Q: What does PBEsol ΔSCF on r²SCAN+rVV10 geometries give for a Ga atom (in C2H5Ga; bonded to C, and to 4 O of the surface) of the adsorbed product of the step O-H* + O-GaEt2* → (O)2GaEt* + C2H6 (earlier: GaEt3 binds at O-H and loses Et as C2H6) on hydroxylated β-Ga₂O₃(010) at a terminal OH coverage of 5.8 nm⁻² and a bridging OH coverage of 5.8 nm⁻² (at a coverage of 0.73/nm²) (remark: not checked against measurements; the product may have lower forms)?
A: The Ga 2p3/2 chemical shift relative to Ga bonded to 3 C in gaseous triethylgallium is -0.81 eV.